Computed values

K3Ta3Si2O13 in P-62m by r²SCAN -> me* 1.20 m0
Cd4SeS3 in Pmn21 by r²SCAN+rVV10 -> number of electrons in occupied 4d states per Cd atom 10, barycentre of the filled part of the Cd 4d band referenced to the valence band edge Ev -7.64 eV, number of electrons in occupied 4p states per Se atom 5.2, barycentre of the filled part of the Se 4p band referenced to the valence band edge Ev -1.74 eV, number of electrons in occupied 3p states per S atom 5.2, barycentre of the filled part of the S 3p band referenced to the valence band edge Ev -2.12 eV